Calculated properties

1. VH₂ (No. 139): DFT (r2SCAN) E_form -0.29 eV per atom
2. LiY2GaO (P4/mmm): DFT (r2SCAN) E_form -1.63 eV per atom
3. V2MnGa (Immm), no spin: DFT (r2SCAN) E_form -0.13 eV per atom
4. Bi-II: r2SCAN+rVV10 E_form 0.07 eV per atom
5. Fe6Ge5 (C2/m): DFT (r2SCAN) E_form 0.05 eV per atom
6. H₆SiC₃ONF₅ (No. 62): DFT (r2SCAN) E_form -1.08 eV per atom
7. CoSbAs (No. 14): DFT (r2SCAN) E_form -0.21 eV per atom
8. MgO (No. 225): DFT (r2SCAN) E_form -3.00 eV per atom; vs measured: formation enthalpy = -601.6 kJ/mol
9. Cs₂KMnF₆ (No. 139): r2SCAN+U E_form -3.02 eV per atom
10. Ge₃Se₄ (No. 23): r2SCAN+rVV10 E_form -0.14 eV per atom
11. LaPS (No. 62): hybrid DFT (HSE06) E_form -1.85 eV per atom
12. Y₄PdGa₃ (No. 25): DFT (r2SCAN) E_form -0.76 eV per atom
13. HfOS (P213): DFT (r2SCAN) E_form -2.81 eV per atom
14. hexagonal MnNiGa: DFT (r2SCAN) E_form -0.37 eV per atom
15. V2GeC (P63/mmc), no spin: DFT (r2SCAN) E_form -0.54 eV per atom
16. Zn₂Ge₂As₃P (No. 5): DFT (r2SCAN) E_form -0.24 eV per atom